First-principles data

1. β-Sn₃N₄: r²SCAN (remark: without LO-TO splitting) maximum zone-center phonon frequency (no LO-TO splitting) 777 1/cm